| formula | symmetry | method | heat of formation [eV atom⁻¹] |
|---|---|---|---|
| Li2V5F12 | R-3 | r²SCAN+rVV10 | -3.06 |
| KY(SO4)2 (potassium yttrium double sulfate) | C2, No. 5 | DFT (r2SCAN) | -2.26 |
| Ni4ZnGa | Amm2 | DFT (r2SCAN) | -0.23 |
| CuKMnSe2 | Cccm, No. 66 | DFT (r2SCAN) | -0.94 |
| Cl2F2MgRb2 | I4/mmm, No. 139 | r²SCAN+rVV10 | -2.85 |
| BaO2SSi | P212121, No. 19 | r²SCAN+rVV10 | -2.78 |
| Li3Sn4Zn2 | P63/mmc, No. 194 | DFT (PBE) | -0.26 |
| TaVW2 | Immm, No. 71 | DFT (r2SCAN) | -0.06 |
| Cs4MnSrTe4 | I222, No. 23 | DFT (PBE) | -1.02 |
| Ra3BiO3Br3 | Pnma | r²SCAN+rVV10 | -2.41 |
| Hf3O12Sc4 | R3, No. 146 | DFT (PBE) | -3.49 |
| DyGe2Pt | Immm, No. 71 | DFT (r2SCAN) | -0.94 |
| GeNa2O6W | R-3, No. 148 | DFT (r2SCAN) | -2.13 |
| NaLiCa2F6 | Cmc21 | DFT (r2SCAN) | -3.71 |
| MoN2Ta | Pmmn, No. 59 | DFT (r2SCAN) | -0.91 |
| Co2Fe2Ni | R-3m, No. 166 | DFT (r2SCAN) | -0.08 |
| Ag8Gd3Mg4 | Fm-3m, No. 225 | DFT (r2SCAN) | -0.20 |
| AgF5NiRb2 | P4/mmm, No. 123 | r²SCAN+U | -2.36 |
| DyRhIn | P-62m | DFT (PBE) | -0.74 |
| F6InY | Amm2, No. 38 | DFT (r2SCAN) | -3.58 |
| I2S2Zr | C2/m, No. 12 | rev-vdW-DF2 | -1.00 |
| ordered LiI0.5Br0.5 | R-3m, No. 166 | DFT (r2SCAN) | -1.53 |
| Cr2NiO6Si | P-1, No. 2 | DFT (PBEsol) | -1.88 |
| Ni6Rb3S8 | Amm2, No. 38 | r²SCAN+rVV10 | -0.76 |
| FeIr2Pt2Zr | I4/mmm, No. 139 | DFT (r2SCAN) | -0.69 |
| CoO3Tc | P1, No. 1 | DFT (r2SCAN) | -1.44 |
| AsMoNi | Pnma, No. 62 | DFT (PBE) | -0.16 |
| TlMo3Te3 | P63/m | DFT (r2SCAN) | -0.36 |
| Cu3PS4 (copper(I) tetrathiophosphate) | Pmn21, No. 31 | r²SCANh | -0.41 |
| GeO6Si2 | C2, No. 5 | r²SCAN0 | -2.66 |
| Ba3Ir2O9 | R-3m, No. 166 | DFT (r2SCAN) | -1.90 |
| KC2N3 (potassium dicyanamide) | Cm, No. 8 | r²SCAN+rVV10 | -0.28 |